{"compound": "purple plague", "space_group": "Fm-3m", "system": "native Al interstitial (Al_i)", "method": "PBEsol", "remark": "not checked against measurements", "effective formation energy at 300 °C and exact stoichiometry [eV]": 1.31}
{"compound": "pristine α-Al2O3(0001)", "system": "surface Al atom (bonded to H and 3 O; 0.3 Å above the adsorbate-free surface's top heavy atom) beside intact adsorbed trisilylamine, 0.73 nm⁻² coverage", "method": "r2SCAN ΔSCF on r2SCAN+rVV10 geometries", "remark": "its lab check passed, but had no case like this; at best metastable, as a reacted form is lower", "ΔBE(Al 2p3/2) vs. the substrate peak [eV]": -0.41, "initial-state Al 2p3/2 chemical shift referenced to the substrate signal [eV]": -0.57, "Al 2p3/2 final-state shift vs. the substrate line [eV]": 0.16}
{"compound": "single Al atom on S-deficient freestanding monolayer 1H-WS2, two neighbouring S atoms removed from the top surface", "system": "adatom arriving from the upper side, at its relaxed position, 79-atom periodic layer", "method": "HSE06+rVV10 on r2SCAN+rVV10 geometries", "HOMO level, with the atom-side vacuum level as zero [eV]": -5.78, "energy of the lowest unoccupied state referenced to the atom-side vacuum level [eV]": -4.69}
{"compound": "the reaction SiIN(C(CH3)(NCH3))(CH3)* → SiN(C(CH3)(NCH3))(CH3)* + I* on Ru/Si-terminated CsCl-type RuSi(110)", "method": "r2SCAN+rVV10//rev-vdW-DF2", "remark": "not checked against measurements", "ΔEr (each adsorbed species calculated separately) [eV]": 0.13}
{"compound": "O transport along the (10-12)/[1-210] symmetric tilt grain boundary in hexagonal close-packed Ru", "method": "PBEsol", "remark": "the same calculation in r2SCAN missed its lab check", "oxygen interstitial migration energy in the [1-210] direction [eV]": 0.83, "oxygen interstitial migration energy in the [10-1-1] direction [eV]": 2.40}
{"compound": "α-cristobalite SiO2(101) with 4.9 single silanols per nm²", "system": "reaction O-Hf(MeCp)2(OMe)* + H2O → O-Hf(MeCp)(OH)(OMe)* + MeCpH (co-reactant's ligand exchange; following O-H* + Hf(MeCp)2Me(OMe) → O-Hf(MeCp)2(OMe)* + CH4; the grafted Hf is bonded to one O of the surface), 1.63 nm² cell", "method": "ωB97M-V//r2SCAN+rVV10", "remark": "r2SCAN+rVV10 missed its lab check on barriers; a higher saddle may lie on the way", "forward reaction barrier from the adsorbed state [eV]": 1.38, "TS energy vs. separated reactants [eV]": 0.70, "Ea,rev (from adsorbed products) [eV]": 0.91, "overall energy barrier including desorption (largest rise from any state to a later one) [eV]": 1.38}
{"compound": "MoF6* → MoF5* + F* on Mo(110) precovered with 14.3 Zn/nm²", "system": "cell cross-section 1.12 nm^2", "method": "optB88-vdW//rev-vdW-DF2", "remark": "the same calculation in rev-vdW-DF2 missed its lab check on clean surfaces' barriers; DFT didn't follow the whole path", "forward activation barrier from the adsorbed reactant [eV]": 0.80, "energy of the activated complex relative to the reactant in the gas phase [eV]": -1.02}
{"compound": "gaseous W(CO)4(NCMe)⁺", "system": "doublet, cation of: (acetonitrile)tetracarbonyltungsten", "method": "ωB97X-D3(BJ)", "center-to-ligand d_min(W–C) [Å]": 1.994, "longest centre–ligand distance r_max(W–C) [Å]": 2.073, "d(W–N) [Å]": 2.159, "narrowest C–W–C angle [deg]": 88, "max. bond angle C-W-C [deg]": 179, "smallest carbon–tungsten–nitrogen angle [deg]": 90}
{"compound": "gas-phase reaction LaCp3 → LaCp2 + Cp", "method": "ωB97M-V//PBE0-D3(BJ)", "remark": "not checked against measurements", "bond dissociation enthalpy at 298 K [kJ/mol]": 432.7, "ΔGr at 298 K and 1 bar [kJ/mol]": 373, "ΔGr at 500 K and 1 bar [kJ/mol]": 331, "ΔGr at 700 K and 1 bar [kJ/mol]": 290}
{"compound": "silicon", "system": "substitutional Tc (TcSi), charge 0, spin 1/2, about D2d symmetry, nucleus: Si with 3 Si at 2.36 Å and 1 Tc at 2.37 Å, 2.37 Å from the atom with the most spin, mean of 4 alike", "method": "r2SCAN on HSE06 geometries", "net spin within the atom's Voronoi cell [electrons]": -0.009}
{"compound": "amorphous indium gallium zinc oxide with an atomic ratio of In:Ga:Zn = 4:2:3", "system": "O atom (bonded to 2 In and 2 Zn; 2.92 Å from the defect) at interstitial H (charge +1; as a hydroxyl; nearest metals Zn at 2.3 Å, Zn at 2.4 Å, Zn at 2.8 Å, In at 2.9 Å and Zn at 2.9 Å)", "method": "r²SCAN", "remark": "such values missed their lab check; a learned potential made the glass; the sign means little, as η is near 1", "oxygen-17 quadrupolar coupling C_Q [MHz]": -1.24, "electric-field-gradient (EFG) asymmetry η": 0.96}
{"compound": "gas-phase reaction SnBr4 → SnBr3 + Br", "method": "r2SCAN-D4//PBE0-D3(BJ)", "bond dissociation enthalpy at 298 K [kJ/mol]": 279.7}
{"compound": "thermal ALD of TiSi2 on Si-terminated C54-TiSi2(111) from TiCpCl3, then SiH2I2", "system": "doses: 10 Pa for 2 s then 100 Pa for 10 s, with 5 s purges", "method": "a mean-field microkinetic model on RPBE//rev-vdW-DF2 (worse than guessing on published processes)", "remark": "this model missed its lab check; the model has no sink for the precursor's carbon, so any that stays limits growth; saturation is unsure, as dense layers rebuild the surface; no growth of TiSi2; that may be false, as this functional puts deposition too far uphill", "net Si loading per cycle at T = 100 °C [atoms/nm²]": 0.00, "net Ti loading per cycle at T = 100 °C [atoms/nm²]": 0.00, "net Si loading per cycle at T = 200 °C [atoms/nm²]": 0.00, "net Ti loading per cycle at T = 200 °C [atoms/nm²]": 0.00}
{"compound": "surface-hydroxylated bixbyite-structured Y2O3(111) bearing 3.1 bridge-bonded OH per nm²", "system": "surface O atom (bonded to H and 3 Y; 0.1 Å below the surface's top heavy atom; one of 3 alike)", "method": "PBEsol ΔSCF on r2SCAN+rVV10 geometries", "remark": "its lab check passed, but had no case like this", "binding energy Eb of the oxygen 1s level with respect to the vacuum level on a scale anchored to one measured peak [eV]": 535.97, "ΔBE(O 1s) vs. the substrate peak [eV]": 2.82}
{"compound": "phosphosilicate glass with one P to eight Si (modelled as Si32P4O74)", "system": "one triplet O2 molecule", "method": "r2SCAN on r2SCAN+rVV10 geometries", "remark": "not checked against measurements; the glass is a bond-switching model; the search can miss sites where the gas takes an electron or reacts", "gas permeation barrier, taken as the maximum insertion energy along the easiest path through the glass with respect to the free gas (median of 5 supercells) [eV]": 0.79, "median diffusion activation energy ED (5 cells, maximum along the most favourable pathway through the glass, measured from the most stable site) [eV]": 0.87}
{"compound": "amorphous indium gallium zinc oxide with an atomic ratio of In:Ga:Zn = 3:1:2", "system": "O atom (bonded to 3 In and 1 Zn; 3.45 Å from the defect) at an O vacancy (charge +2; the missing O was bonded to 2 In and 1 Zn; nearest metals Zn at 2.0 Å, In at 2.3 Å, In at 2.6 Å, Ga at 3.2 Å and Zn at 3.3 Å)", "method": "LAK on r2SCAN geometries", "remark": "such values missed their lab check; a learned potential made the glass", "oxygen-17 quadrupolar coupling C_Q [MHz]": 4.01}